DFT results

At the HSE06 on r2SCAN geometries level, a Zn atom (bonded to 5 O; 3.86 Å from the defect) at an O vacancy holding two H (charge 0; as two H on metals; the missing O was bonded to 3 In and 1 Ga; nearest metals Ga at 1.9 Å, In at 2.3 Å, In at 2.3 Å, In at 2.4 Å and In at 3.5 Å) in amorphous multicomponent oxide with In, Ga and Zn cations in a mole ratio of 5:1:3 (remark: such values missed their lab check; a learned potential made the glass) shows a ⁶⁷Zn quadrupolar coupling constant C_Q of -7.0 MHz.
At the r2SCAN meta-GGA level, a substitutional germanium impurity at the silicon site next to a substitutional nitrogen impurity at the oxygen site in α-quartz SiO2 (net charge -1 e) (remark: such values missed their lab check) shows an initial-state shift in O 1s core-electron binding energy (ΔCEBE) from its perfect-crystal value, for a single atom 2.2 Å from the defect center of -1.29 eV, an initial-state shift in Si 2p core-electron binding energy (ΔCEBE) from its perfect-crystal value, for a single atom 2.2 Å from the defect center of -1.99 eV, an initial-state O 1s core-level binding-energy shift relative to the perfect crystal (single atom 2.3 Å from the defect center, lower value of the 2 inequivalent sites at that distance) of -1.32 eV, an initial-state O 1s core-level shift (CLS, binding-energy scale) from pristine bulk for one atom in the shell 2.3 Å from the defect center, higher in value of the shell's 2 site classes of -1.26 eV, an initial-state shift in O 1s core-electron binding energy (ΔCEBE) from its perfect-crystal value, for a single atom 3.0 Å from the defect center of -1.22 eV and an initial-state shift in Si 2p core-electron binding energy (ΔCEBE) from its perfect-crystal value, for a single atom 3.1 Å from the defect center of -0.99 eV.
At the PBE0-D3(BJ)//ωB97X-D3(BJ) level, the dipolar dissociation (DD) channel e⁻ + WF3(OH) → [OH]⁻ + [WF3]⁺ + e⁻ (gas phase) (remark: not checked against measurements; a ground state's spin is unsure) shows a thermodynamic energy threshold E_thr at 0 K of 11.31 eV.
At the HSE06 hybrid DFT level, tetragonal Hf0.5Zr0.5O2:C (P42/nmc, C at 6.25% of cations) (relaxed lattice parameters and positions (zero stress), one Hf15Zr15C2O64 SQS, no configurational averaging) (remark: not checked against measurements; the tetragonal cell is distorted, and is tetragonal only on average) shows an average high-frequency dielectric constant ε∞ of 4.42.
At the r2SCAN+rVV10 level, the etch step *CuCl + *Cl → CuCl2(g) (the Cu is an adatom, and takes Cl from the terrace) on Cu(100) with 5.9 Cl per nm² on its terrace (1.01 nm² cell) (remark: not checked against measurements) shows an energy of reaction to the adsorbed products, desorption energy not included of -0.26 eV.
According to DFT (PBEsol), Sc-doped wurtzite GaN with Sc on 25% of cation sites ((0001) epitaxial film, +1% biaxial strain, alloy modeled by one Ga36Sc12N48 SQS) (remark: not checked against measurements) has a longitudinal acoustic velocity along c (open circuit) of 7.01 km s⁻¹.
At the r2SCAN meta-GGA level, C14 Laves phase Li2Ca [P63/mmc] (r2SCAN structure) shows an average Fermi velocity of 6.80 ×10⁵ m/s.
At the HSE06 on r2SCAN geometries level, the (0001) intrinsic stacking fault with ...ABABCBCB... stacking in BeO [P63mc] (εxx = εyy = −2%, with x and y in the plane) (remark: not checked against measurements) shows a fault energy per unit area of 31.5 mJ/m².
According to CCSD(T)//PBE0-D3(BJ), the gas-phase reaction Mo(CO)5(py) → Mo(CO)5 + pyridine (py: pyridine) has a DH_298 (bond dissociation enthalpy) of 144.3 kJ/mol.
At the CCSD(T)//ωB97X-D3(BJ) level, gaseous SbFCl (name: chlorofluoroantimony) (remark: not checked against measurements; a ground state's spin is unsure) shows an adiabatic electron affinity (AEA) of 1.66 eV and a VDE (anion) of 1.76 eV.
At the RPBE level, one Cu adatom at the triangular-microfaceted B step of the Al(111) surface shows an E_step − E_terrace (adatom at the lower step edge) of -0.739 eV.
According to DFT (PBEsol), cleavage fracture along a (0001) sheet of H_i defects in Co [P63/mmc] (H areal density 19.12 nm⁻², i.e. 1 per 2D primitive cell, uncharged cell, interlayer spacing 1.98 Å at the cut) has an unrelaxed W_sep at large separation of 3.681 J/m^2.